Simulation summary

adsorbed RhCl(CO) on the Si-terminated (011) surface of MnP-type RhSi (axis convention b < a < c) / rev-vdW-DF2 (remark: some starts fell apart, so it may be short-lived) / closest Rh(ads)–Si(surf) contact: 2.27 Å / minimum Rh-Rh bond length between adsorbate and surface: 2.69 Å / closest Cl(ads)–Rh(surf) contact: 2.66 Å / d_Rh–C of the adsorbed species: 1.87 Å / d_C–O of the adsorbed species: 1.16 Å / d_Rh–Cl of the adsorbed species: 2.38 Å